Relaxed structures from a DFT study of PFO adsorbed on Co(0001)

They can include metastable forms and reference structures, such as a clean host or a free molecule. Learned potentials proposed many of the starting structures, and made any amorphous part.

A slab (Co64FOP, net moment 103.1 μB), relaxed in rev-vdW-DF2 with the first 32 atoms held:
67
Lattice="9.913 0 0 -4.9565 8.5849 0 0 0 22.5" pbc="T T F"
Co 0 1.431 6
Co 2.478 1.431 6
Co 4.957 1.431 6
Co 7.435 1.431 6
Co -1.239 3.577 6
Co 1.239 3.577 6
Co 3.717 3.577 6
Co 6.196 3.577 6
Co -2.478 5.723 6
Co 0 5.723 6
Co 2.478 5.723 6
Co 4.957 5.723 6
Co -3.717 7.87 6
Co -1.239 7.87 6
Co 1.239 7.87 6
Co 3.717 7.87 6
Co 1.239 0.715 8.001
Co 3.717 0.715 8.001
Co 6.196 0.715 8.001
Co 8.674 0.715 8.001
Co 0 2.862 8.001
Co 2.478 2.862 8.001
Co 4.957 2.862 8.001
Co 7.435 2.862 8.001
Co -1.239 5.008 8.001
Co 1.239 5.008 8.001
Co 3.717 5.008 8.001
Co 6.196 5.008 8.001
Co -2.478 7.154 8.001
Co 0 7.154 8.001
Co 2.478 7.154 8.001
Co 4.957 7.154 8.001
Co 0.004 1.426 10.033
Co 2.485 1.426 10.039
Co 4.967 1.426 10.034
Co -1.24 3.568 10.049
Co 1.245 3.573 10.04
Co 3.725 3.572 10.041
Co 6.21 3.568 10.049
Co -2.471 5.719 10.037
Co 0.007 5.718 10.033
Co 2.485 5.715 10.045
Co 4.963 5.717 10.035
Co -3.712 7.865 10.039
Co -1.229 7.866 10.038
Co 1.253 7.864 10.022
Co 3.719 7.862 10.022
Co 7.442 1.439 10.07
Co 1.244 0.709 11.98
Co 3.722 0.71 11.98
Co 6.159 0.675 12.014
Co 8.722 0.672 12.013
Co 0.019 2.855 11.974
Co 2.482 2.855 11.982
Co 4.946 2.857 11.974
Co -1.226 5.03 11.969
Co 1.242 5.006 11.979
Co 3.723 5.006 11.981
Co 6.19 5.03 11.97
Co 2.483 7.139 11.979
Co -2.473 7.16 11.977
Co 0.006 7.153 11.975
Co 4.961 7.152 11.976
Co 7.439 2.931 12.061
P 7.44 1.07 13.703
O 7.444 2.566 14.093
F 7.44 0.248 15.068

A slab (Co64FOP, net moment 103.1 μB), relaxed in rev-vdW-DF2 with the first 32 atoms held:
67
Lattice="9.913 0 0 -4.9565 8.5849 0 0 0 22.5" pbc="T T F"
Co 0 1.431 6
Co 2.478 1.431 6
Co 4.957 1.431 6
Co 7.435 1.431 6
Co -1.239 3.577 6
Co 1.239 3.577 6
Co 3.717 3.577 6
Co 6.196 3.577 6
Co -2.478 5.723 6
Co 0 5.723 6
Co 2.478 5.723 6
Co 4.957 5.723 6
Co -3.717 7.87 6
Co -1.239 7.87 6
Co 1.239 7.87 6
Co 3.717 7.87 6
Co 1.239 0.715 8.001
Co 3.717 0.715 8.001
Co 6.196 0.715 8.001
Co 8.674 0.715 8.001
Co 0 2.862 8.001
Co 2.478 2.862 8.001
Co 4.957 2.862 8.001
Co 7.435 2.862 8.001
Co -1.239 5.008 8.001
Co 1.239 5.008 8.001
Co 3.717 5.008 8.001
Co 6.196 5.008 8.001
Co -2.478 7.154 8.001
Co 0 7.154 8.001
Co 2.478 7.154 8.001
Co 4.957 7.154 8.001
Co 0.006 1.429 10.033
Co 2.484 1.428 10.039
Co 4.963 1.426 10.037
Co 7.442 1.436 10.048
Co 1.246 3.579 10.022
Co 3.726 3.574 10.035
Co 6.21 3.568 10.049
Co -2.469 5.716 10.034
Co 0.012 5.714 10.022
Co 2.489 5.721 10.045
Co 4.964 5.719 10.041
Co -3.709 7.865 10.039
Co -1.231 7.862 10.039
Co 1.248 7.865 10.034
Co 3.724 7.866 10.04
Co -1.242 3.566 10.069
Co 1.246 0.714 11.98
Co 3.715 0.708 11.977
Co 6.183 0.693 11.969
Co 8.689 0.702 11.974
Co 0.061 2.842 12.014
Co 2.482 2.858 11.976
Co 4.934 2.855 11.971
Co 1.255 5.011 11.979
Co 3.722 5.003 11.981
Co 6.194 5.019 11.973
Co -1.223 5.059 12.014
Co 0.004 7.149 11.975
Co -2.471 7.152 11.98
Co 2.481 7.153 11.979
Co 4.964 7.154 11.982
Co 7.377 2.823 12.06
P -0.925 3.754 13.703
O 7.697 2.998 14.092
F -0.215 4.165 15.069

A slab (Co64FOP, net moment 102.8 μB), relaxed in rev-vdW-DF2 with the first 32 atoms held:
67
Lattice="9.913 0 0 -4.9565 8.5849 0 0 0 22.5" pbc="T T F"
Co 0 1.431 6
Co 2.478 1.431 6
Co 4.957 1.431 6
Co 7.435 1.431 6
Co -1.239 3.577 6
Co 1.239 3.577 6
Co 3.717 3.577 6
Co 6.196 3.577 6
Co -2.478 5.723 6
Co 0 5.723 6
Co 2.478 5.723 6
Co 4.957 5.723 6
Co -3.717 7.87 6
Co -1.239 7.87 6
Co 1.239 7.87 6
Co 3.717 7.87 6
Co 1.239 0.715 8.001
Co 3.717 0.715 8.001
Co 6.196 0.715 8.001
Co 8.674 0.715 8.001
Co 0 2.862 8.001
Co 2.478 2.862 8.001
Co 4.957 2.862 8.001
Co 7.435 2.862 8.001
Co -1.239 5.008 8.001
Co 1.239 5.008 8.001
Co 3.717 5.008 8.001
Co 6.196 5.008 8.001
Co -2.478 7.154 8.001
Co 0 7.154 8.001
Co 2.478 7.154 8.001
Co 4.957 7.154 8.001
Co 0.007 1.426 10.037
Co 2.485 1.424 10.039
Co 4.962 1.428 10.037
Co 7.439 1.426 10.037
Co -1.234 3.57 10.039
Co 1.246 3.573 10.039
Co 3.727 3.574 10.039
Co 6.199 3.573 10.017
Co -2.473 5.72 10.034
Co 0.008 5.722 10.039
Co 2.486 5.72 10.037
Co -1.234 7.869 10.017
Co 1.245 7.868 10.037
Co 3.73 7.863 10.044
Co 4.968 5.732 10.058
Co -3.719 7.855 10.058
Co 1.254 0.724 11.976
Co 3.72 0.709 11.975
Co 6.193 0.717 11.979
Co 8.665 0.737 11.97
Co 0.007 2.863 11.977
Co 2.485 2.858 11.976
Co 4.963 2.862 11.975
Co 7.438 2.861 11.979
Co -1.221 4.997 11.983
Co 1.242 5.001 11.977
Co 3.717 4.991 11.976
Co 6.216 4.962 12.01
Co -2.427 7.159 12.01
Co 0.002 7.152 11.978
Co 2.455 7.151 11.97
Co 4.901 7.186 12.054
P -3.412 6.264 13.709
O 5.208 7.01 14.102
F -2.694 5.85 15.069
